The etch step *RuOCl + *Cl → RuOCl2(g) (the Ru is an adatom, and takes Cl from the terrace) on Ru(0001) with a terrace Cl coverage of 6.0 nm⁻² (surface area of 1.01 nm² per cell) was studied in transition-state theory on r2SCAN+rVV10 (remark: not checked against measurements; a higher saddle may lie on the way; the products lie above the transition state; the saddle may be that of another motion), where its log10 of the rate constant of crossing the barrier in s⁻¹ (25 °C) equals 6.7, its log10 of the rate constant of crossing the barrier in s⁻¹ (250 °C) equals 9.0 and its log10 of the rate constant of crossing the barrier in s⁻¹ (600 °C) equals 10.2. Within PBE0-D3(BJ)/SMD//B3LYP-D4, the aqueous cleavage of the Al-O bond of [Al(OH)3-OSi(OH)3]⁻ (a cluster model of a silicate of Al) by H2O2 (keeping its O-O bond) (3 further explicit waters, etchant at 1 mol/L, a path on which the metal first binds the new group) (remark: this method missed its lab check; the change with temperature is unreliable; the metal has fewer neighbors than in many solids, so may react far more easily than its film; the metal may hold too few waters; ωB97M-V's barriers on metals are below measured ones; forms with a further bridge, which can be much lower, were left out) is found to have a log10 of the Eyring rate per bond in s⁻¹ (80 °C, 1 mol/L of etchant) of 1.4. A Zn atom (bonded to 4 O; 3.46 Å from the defect) at an O vacancy (charge +2; the missing O was bonded to 4 In; nearest metals In at 2.1 Å, In at 2.2 Å, In at 2.4 Å, In at 2.8 Å and Zn at 3.0 Å) in In-Zn-O in the amorphous phase (In:Zn at. ratio 1:2) was studied in r²SCAN (remark: not checked against measurements; a learned potential made the glass; includes a lasting rearrangement of the glass; without the cell's charged background, about 0.2 eV higher per unit of positive charge; with the core hole its sign may differ), where its initial-state Zn 1s binding-energy shift (relative to its element's mean in the defect-free film) equals 0.12 eV and its initial-state Zn 1s binding-energy shift (relative to the same atom without the defect) equals 0.25 eV. siloxane-bridged α-quartz SiO2(0001) with 0.7 HBr/nm² adsorbed on the bare surface (surface area of 1.44 nm² per cell) was studied in r2SCAN+rVV10 (remark: a rebuilt layer, which a real surface needn't reach; from a provisional projection), where its mean H-O ICOHP (added H bonded to 1 O) equals -9.63 eV and its mean H-O bond order ICOBI (added H bonded to 1 O) equals 0.72. The aluminum-silicon pair (Al_Hf–Si_Hf) in monoclinic HfO2 (space group No. 14) (charge -1, C1 symmetry, local vibrational mode: the 2nd highest of 3) was studied in PBEsol at r2SCAN's lattice (remark: its lab check passed, but had no case like this), where its harmonic wavenumber equals 844 cm-1. Within r2SCAN+rVV10, the reaction 1/2 Br2(g) → Br(surface) on bare Mo(110) following bromine adsorption, 10.7 × 10¹⁴ cm⁻² Br added (surface area of 0.84 nm² per cell) (remark: this method missed its lab check) is found to have a mean reaction energy (from zero up to this coverage) of -2.21 eV and a mean reaction energy (from 7.2 per nm² up to this coverage) of -0.89 eV. PdIn (space group No. 221) was studied in r2SCAN (VASP) (remark: not checked against measurements), where its product ρλ of resistivity and mean free path (constant mean free path) equals 9.06 ×10⁻¹⁶ Ω m². Within rev-vdW-DF2//r2SCAN+rVV10, H2O on the bare (111) surface of bixbyite In2O3 (molecular adsorption, coverage 0.56 nm⁻²) is found to have an adsorption energy (negative if bound) of -0.83 eV. A Ga atom (neighbours O at 1.81, 1.85 and 1.86 Å; H at 1.64 Å; nearest metal In at 3.07 Å; 1.63 Å from the defect) at an O vacancy holding one H (charge -1; as H on metal; the missing O was bonded to 3 In and 1 Ga; nearest metals Ga at 1.6 Å, In at 2.3 Å, In at 2.6 Å, In at 3.0 Å and In at 3.6 Å) in In-Ga-O in the amorphous phase (In:Ga at. ratio 3:1) was studied in r²SCAN (remark: not checked against measurements; a learned potential made the glass; it may ionize in a larger cell; metals trap two of the electrons, and in HSE06 such forms are almost never as stable as charge +1; without the cell's charged background, about 0.2 eV higher per unit of positive charge; with the core hole its sign may differ), where its initial-state Ga 1s binding-energy shift (relative to its element's mean in the defect-free film) equals 0.27 eV and its initial-state Ga 1s binding-energy shift (relative to the same atom without the defect) equals 0.23 eV. Within ωB97M-V without VV10//ωB97X-D3(BJ), gaseous WH3 (name: tungsten trihydride) is found to have a dipole moment of 1.66 D. the gas-phase reaction InCl2(NHMe) → InHCl2 + HN=CH2 was studied in transition-state theory on CCSD(T)//PBE0-D3(BJ) (remark: not checked against measurements), where its log10 of the high-pressure rate constant in s⁻¹ (200 °C) equals -6.0, its log10 of the high-pressure rate constant in s⁻¹ (300 °C) equals -2.6 and its log10 of the high-pressure rate constant in s⁻¹ (400 °C) equals -0.3. Within r²SCAN, O-doped wurtzite AlN with O on 12.5% of anion sites and charge-compensating vacancies on 4.17% of cation sites (stress: 0, cell: Al46N42O6, polarization switching: homogeneous, path: via layered hexagonal) (remark: the same calculation in r2SCAN+rVV10 missed its lab check; real films switch at far lower fields) is found to have an intrinsic coercive field from the path's steepest slope (forward) of 30.2 MV/cm and an intrinsic coercive field from the path's steepest slope (backward) of 30.1 MV/cm. one Sr atom on free-standing graphene with a divacancy rebuilt as three pentagons and three heptagons (where it lands) was studied in r2SCAN+rVV10 (remark: this method missed its lab check), where its distance from the sheet's mid-plane equals 2.07 Å. the aqueous-phase complexation reaction TaO(OH)3(H2O)2 + HSO4⁻ + H⁺ ⇌ Ta(SO4)(OH)3(H2O)2 + H2O (ligand, in any protonation state: sulfate) was studied in r2SCAN-D4/SMD//B3LYP-D4 with no outer waters and a literature proton hydration energy (remark: not checked against measurements, and ωB97M-V/SMD's mean absolute error on binding constants is 8.1 log units), where its log10 of the equilibrium constant at 25 °C equals 7.8. an isolated neutral Sb–Hg atom pair (head-on impact, CM-frame energies, lowest electronic state obtained) was studied in scalar-relativistic r2SCAN (remark: not checked against measurements), where its distance of closest approach (at 1 eV) equals 2.330 Å, its distance of closest approach (at 3 eV) equals 2.092 Å, its distance of closest approach (at 10 eV) equals 1.823 Å, its distance of closest approach (at 30 eV) equals 1.568 Å, its distance of closest approach (at 100 eV) equals 1.286 Å and its distance of closest approach (at 300 eV) equals 1.033 Å. The V_Nb–H complex in Nb2N (space group No. 162) (H adjacent to 3 Nb and 1 N) was studied in r²SCAN (remark: not checked against measurements), where its binding energy of interstitial H to the vacancy (positive if they attract, without zero-point energy) equals 0.42 eV and its binding energy of interstitial H to the vacancy (positive if they attract, with zero-point energy) equals 0.37 eV.